Formula & Case & Method & Remark & Core-level S 2p3/2 binding-energy shift (relative to S bonded to 2 C in gaseous thiophene, after adding the adsorbate-free surface's work function) [eV] & Initial-state part of the S 2p3/2 shift (relative to S bonded to 2 C in gaseous thiophene, after adding the adsorbate-free surface's work function) [eV] & Final-state (screening) part of the S 2p3/2 shift (relative to S bonded to 2 C in gaseous thiophene, after adding the adsorbate-free surface's work function) [eV] \\
\hline
Ru(0001) with one hcp-bound O atom per four top-layer Ru atoms (2×2 periodicity) & S atom (bonded to 2 C, and to Ru of the surface) of intact adsorbed thiophene, coverage 0.99 per nm² & r2SCAN ΔSCF on r2SCAN+rVV10 geometries & not checked against measurements; partly dissociated, with a bond stretched by over 18%; a bond of the surface opens & -2.22 & 1.00 & -3.22 \\